First-principles data

r2SCAN predicts that YbRh2 (Fd-3m) has a ρ of 12.1 g/cm^3.
r2SCAN gives BaPd$_{2}$Sn$_{5}$ (Immm, #71) (remark: elastically unstable) a ρ of 7.52 g/cm^3.
r2SCAN gives Ba$_{2}$ZrW$_{2}$N$_{6}$ (R$\bar{3}$m, #166) a ρ of 6.87 g/cm^3.
r2SCAN gives NiPd$_{4}$Pt$_{3}$ (I4/mmm, #139) a ρ of 15.2 g/cm^3.
r2SCAN predicts that BaYCuO3 (Cmcm) (remark: elastically unstable) has a ρ of 5.49 g/cm^3.
r2SCAN predicts that BaAlSn$_{2}$ (Cmcm, #63) has a ρ of 5.46 g/cm^3.
r²SCAN+rVV10 predicts that C$_{5}$H$_{6}$O$_{7}$U (P2$_{1}$, #4) has a ρ of 3.45 g/cm^3.
r2SCAN predicts that LaSc$_{2}$Ir$_{9}$ (R$\bar{3}$m, #166) has a ρ of 15.8 g/cm^3.
Experimentally, BaFe2O4 (hexagonal, P63/mmc) has a density of 4.78 g/cm³ (298 K, X-ray). r²SCAN+U predicts that BaFe$_{2}$O$_{4}$ (barium monoferrite) (P6$_{3}$22, #182) has a ρ of 4.56 g/cm^3.
r2SCAN predicts that Ca$_{2}$Ta$_{2}$O$_{7}$ (calcium pyrotantalate) (P2$_{1}$, #4) has a ρ of 6.55 g/cm^3.
r²SCAN+rVV10 predicts that CuPd$_{2}$F$_{11}$ (Ibam, #72) (remark: elastically unstable) has a ρ of 3.85 g/cm^3.
r2SCAN predicts that zircon-type ytterbium arsenate has a ρ of 6.80 g/cm^3.